amorphous In-Ga-Zn oxide (In:Ga:Zn = 2:1:3), O atom (of a hydroxyl; neighbours Zn at 2.23 Å (which has 4 O), Zn at 2.28 Å (5 O), In at 2.35 Å (6 O), In at 2.44 Å (6 O); H at 0.974 Å; 0.97 Å from the defect) at interstitial H (charge -1; as a hydroxyl; nearest metals Zn at 2.5 Å, Zn at 2.6 Å, In at 2.7 Å, In at 2.9 Å and Zn at 2.9 Å) | r²SCAN ΔSCF (remark: a learned potential made the glass; it may ionize in a larger cell; metals trap two of the electrons, and in HSE06 such forms are almost never as stable as charge +1; without the cell's charged background, about 0.2 eV higher per unit of positive charge) | core-level O 1s binding-energy shift (relative to its element's mean in the defect-free film) 1.30 eV
initially bare Si0.5Ge0.5(100), with buckled dimers (p(2×2)), after adsorbing 4.9 HCl per nm², 1.23 nm² cell | r²SCAN+rVV10 (remark: a rebuilt layer, which a real surface needn't reach; one random arrangement of the alloy) | number of broken back bonds in the cell 5
gaseous SiMe(OH)3, name: trihydroxy(methyl)silane | r²SCAN-D4//ωB97X-D3(BJ) (remark: not checked against measurements) | vertical ionization energy 10.52 eV | adiabatic ionization energy 9.63 eV
orthorhombic Cu3Ge, r2SCAN structure, axes a < c < b | HSE06 + Boltzmann transport with a constant mean free path (remark: not checked against measurements) | transverse orbital magnetoresistance Δρ/ρ (averaged over three axes, with field times mean free path at 100 T nm) 2.3 % | transverse orbital magnetoresistance Δρ/ρ (averaged over three axes, with field times mean free path at 1000 T nm) 43 % | longitudinal orbital magnetoresistance Δρ/ρ (averaged over three axes, with field times mean free path at 100 T nm) 1.2 % | longitudinal orbital magnetoresistance Δρ/ρ (averaged over three axes, with field times mean free path at 1000 T nm) 22 %
O_i in amorphous InGaZnO4 generated with a cooling rate of 3 K/ps, at a site where it rests at charge 0 as a peroxide ion, with O bonded to Ga at 2.06 Å, In at 2.37 Å, In at 2.44 Å, and O bonded to Ga at 1.86 Å, In at 2.44 Å | HISS (remark: a learned potential made the glass; not checked against measurements, and a related check on crystals missed; a single hole may be bound too weakly; one site in one model; includes a lasting rearrangement of the glass) | transition level below conduction band (0/-1) 0.83 eV | transition level above valence band (0/-1) 2.67 eV
wurtzite GaN with B on 4.17% of the cation sites, (0001) film at +1% biaxial strain, one quasi-random Ga46B2N48 cell | r2SCAN (remark: not checked against measurements) | longitudinal sound speed along c at open circuit 8.13 km/s
Al in Fm-3m, B-O pair (interstitial B and interstitial O), 108-site supercell, 2.62 Å apart, sharing no host neighbours, B beside 4 Al, O beside 4 Al | RPBE on rescaled r²SCAN geometries (remark: not checked against measurements; takes r2SCAN's k-mesh correction, which is too large for this functional) | binding energy (positive if they attract) -0.501 eV
Mo, diffusion of molybdenum-site vanadium via molybdenum vacancies, path: the lowest for long-range travel | PBEsol (remark: a rival form or path lies close; this method missed its lab check) | lowest principal value of the saddle's elastic dipole less the ground state's orientation average (positive if it expands the crystal) -1.7 eV | middle principal value of the saddle's elastic dipole less the ground state's orientation average (positive if it expands the crystal) 3.4 eV | highest principal value of the saddle's elastic dipole less the ground state's orientation average (positive if it expands the crystal) 3.4 eV